According to TASK, HfNi5 (Cmmm) (remark: doubtful: the average over energy may be far from the value at the Fermi level itself, and can even change the other way) has a near-Fermi-level density of states (DOS, window half-width ≈ 0.2 eV) of 0.919 states/eV per atom.

At the optB88-vdW level, TaNbSi2C4 (P3m1) shows a near-Fermi-level density of states (DOS, window half-width ≈ 0.2 eV) of 0.383 states/eV per atom.

At the MS0 level, Zr4Si2CN (P-3m1) shows a near-Fermi-level density of states (DOS, window half-width ≈ 0.2 eV) of 0.344 states/eV per atom.

According to r2SCAN, Pb5Si3 (P-43m) has a near-Fermi-level density of states (DOS, window half-width ≈ 0.2 eV) of 0.133 states/eV per atom.

At the HSE06 level, MoPt5 (Cmmm) (lattice parameters set to FePt5 values) shows a near-Fermi-level density of states (DOS, window half-width ≈ 0.2 eV) of 0.721 states/eV per atom.

At the r2SCAN+SOC level, SrYRu2Si2 (P4mm) shows a near-Fermi-level density of states (DOS, window half-width ≈ 0.2 eV) of 0.617 states/eV per atom.

According to r2SCAN, Ir3Zn (Cmmm) has a near-Fermi-level density of states (DOS, window half-width ≈ 0.2 eV) of 0.802 states/eV per atom, a ⟨v_F⟩ of 4.835 10⁵ m/s, a direction-averaged Drude plasma frequency of 7.264 eV and a ⟨ρλ⟩ (orientational average) of 6.120 10⁻¹⁶ Ω m².

According to rVV10, Zr2NbCo2 (Immm) (biaxially strained by +3.6% in the (001) plane, cell otherwise fixed) has a near-Fermi-level density of states (DOS, window half-width ≈ 0.2 eV) of 0.969 states/eV per atom.

According to HSE06, Ru3AuAl4 (Pmmm) has a near-Fermi-level density of states (DOS, window half-width ≈ 0.2 eV) of 0.155 states/eV per atom.

At the rev-vdW-DF2 level, Mg3ZrIr4 (P4/mmm) shows a near-Fermi-level density of states (DOS, window half-width ≈ 0.2 eV) of 0.358 states/eV per atom.

According to rev-vdW-DF2, Nb2InC (R3m) has a near-Fermi-level density of states (DOS, window half-width ≈ 0.2 eV) of 0.428 states/eV per atom and a ⟨v_F⟩ of 4.430 10⁵ m/s.

At the r2SCAN+SOC level, TiTa2Nb3 (P4/mmm) (+3% uniaxial strain along [110]) shows a near-Fermi-level density of states (DOS, window half-width ≈ 0.2 eV) of 1.607 states/eV per atom, a strain-induced change in total energy of 4.324 meV atom⁻¹ and a uniaxial stress σ (positive in tension) of 2.902 GPa.

At the PBEsol level, In2GaN2As (P3m1) shows a near-Fermi-level density of states (DOS, window half-width ≈ 0.2 eV) of 0.092 states/eV per atom.

According to LDA, TiZrSSe3 (P3m1) has a near-Fermi-level density of states (DOS, window half-width ≈ 0.2 eV) of 0.179 states/eV per atom.

According to HSE06+D3(BJ), NbWSSe3 (P3m1) (at 8 GPa) has a near-Fermi-level density of states (DOS, window half-width ≈ 0.2 eV) of 0.326 states/eV per atom.

According to HISS, Nb2Mn3Ge (R-3m) has a near-Fermi-level density of states (DOS, window half-width ≈ 0.2 eV) of 0.392 states/eV per atom, a degree of spin polarisation around E_F of -3.68 % and a largest atomic spin magnetic moment of 4.189 μ_B.

According to PBEsol+SOC, TiTaAl6 (P4/mmm) has a near-Fermi-level density of states (DOS, window half-width ≈ 0.2 eV) of 0.281 states/eV per atom.

At the r2SCAN level, Y4AuZn2Al (R-3m) shows a near-Fermi-level density of states (DOS, window half-width ≈ 0.2 eV) of 0.592 states/eV per atom.

At the HSE06 level, ordered Ga0.6In0.4Bi (I-4m2) (+0.8% equibiaxial strain in (100)) shows a near-Fermi-level density of states (DOS, window half-width ≈ 0.2 eV) of 0.043 states/eV per atom, a strain-induced change in total energy of 1.066 meV atom⁻¹ and a ⟨σ_∥⟩ (tension positive) of 0.600 GPa.

At the MS1 level, IrRh2Ga3 (P4/mmm) shows a near-Fermi-level density of states (DOS, window half-width ≈ 0.2 eV) of 0.349 states/eV per atom.

At the r2SCAN+SOC level, fluorite-type PtSn2 (biaxially strained by +2% in the (111) plane, cell otherwise fixed) shows a near-Fermi-level density of states (DOS, window half-width ≈ 0.2 eV) of 0.340 states/eV per atom, a ⟨v_F⟩ of 8.437 10⁵ m/s, a strain-induced change in total energy of 12.39 meV atom⁻¹ and a ⟨σ_∥⟩ (tension positive) of 4.188 GPa.

At the r2SCAN level, BaPd2Sn2 (C2/m) (uniaxially strained by +2.4% along [100]) shows a near-Fermi-level density of states (DOS, window half-width ≈ 0.2 eV) of 0.511 states/eV per atom, a strain-induced change in total energy of 1.949 meV atom⁻¹ and a uniaxial stress σ (positive in tension) of 1.094 GPa.

At the BEEF-vdW level, Ta2W3IrAl2 (P4mm) shows a near-Fermi-level density of states (DOS, window half-width ≈ 0.2 eV) of 0.660 states/eV per atom.

According to r2SCAN+rVV10, Ge3S2Se2Te2 (P3m1) has a near-Fermi-level density of states (DOS, window half-width ≈ 0.2 eV) of 0.500 states/eV per atom.

According to vdW-DF-C09, Cu2HgPbS4 (I-42m) has a near-Fermi-level density of states (DOS, window half-width ≈ 0.2 eV) of 0.296 states/eV per atom.

At the TASK level, Cu3AsTe2Se2 (C2) (uniaxially strained by +3% along [001], zero transverse strain) shows a near-Fermi-level density of states (DOS, window half-width ≈ 0.2 eV) of 0.288 states/eV per atom.

According to HSE06, BaSrCu2Si2 (P-3m1) has a near-Fermi-level density of states (DOS, window half-width ≈ 0.2 eV) of 0.529 states/eV per atom.

At the SCAN level, CsZn4BiAs2 (P4/mmm) (at 1.5 GPa) shows a near-Fermi-level density of states (DOS, window half-width ≈ 0.2 eV) of 0.089 states/eV per atom.

According to LDA, ordered Sr0.5Ca0.5Al (Amm2) has a near-Fermi-level density of states (DOS, window half-width ≈ 0.2 eV) of 0.552 states/eV per atom and a ⟨v_F⟩ of 4.933 10⁵ m/s.

At the MN12-SX level, SrZrPd2 (P4/mmm) (-0.5% biaxial strain in the (001) plane) shows a near-Fermi-level density of states (DOS, window half-width ≈ 0.2 eV) of 0.527 states/eV per atom and a ⟨v_F⟩ of 5.001 10⁵ m/s.

At the OFR2 level, Mo3Rh2Ni (P-6m2) shows a near-Fermi-level density of states (DOS, window half-width ≈ 0.2 eV) of 0.934 states/eV per atom.

At the PBEsol+U level, antiperovskite Gd3AlC (-1.2% equibiaxial strain in (001)) shows a near-Fermi-level density of states (DOS, window half-width ≈ 0.2 eV) of 0.598 states/eV per atom, a degree of spin polarisation around E_F of -24.04 %, a largest atomic spin magnetic moment of 6.917 μ_B, a strain-induced change in total energy of 4.037 meV atom⁻¹ and a ⟨σ_∥⟩ (tension positive) of -2.219 GPa.